Within r²SCAN, wurtzite AlN with B on 6.25% of the cation sites (stress-free, one quasi-random Al45B3N48 cell, uniform polarization reversal through the layered hexagonal structure) is found to have a c-axis spontaneous polarization, half the polarization change on switching of 137.9 μC/cm².
yttrium-doped wurtzite GaN (8.33% of cation sites) ((0001) film, 0% biaxial strain, Ga₄₄Y₄N₄₈ SQS cell, homogeneous polarization switching via the h-BN-like structure) was studied in r2SCAN+rVV10, where its c-axis spontaneous polarization, half the polarization change on switching equals 127.2 μC/cm², its mean anion displacement relative to the cations equals 1.256 angstrom and its effective anion charge averaged over the switching path equals -2.98 e.
Within PBEsol, HfO₂:Y (Pca2₁, Y on 6.25% of cation sites, 1.56% of O sites vacant for charge balance), dopants filling adjacent (010) cation planes in turn (unstressed, Hf₃₀Y₂O₆₃ simulation cell, uniform polarization switching through a tetragonal intermediate structure) is found to have a c-axis spontaneous polarization, half the polarization change on switching of 49.6 μC/cm².
gadolinium-doped wurtzite AlN (16.7% of cation sites) ((0001) film, -3% biaxial strain, Al₄₀Gd₈N₄₈ SQS cell, homogeneous polarization switching via the h-BN-like structure) was studied in LDA, where its c-axis spontaneous polarization, half the polarization change on switching equals 138.3 μC/cm².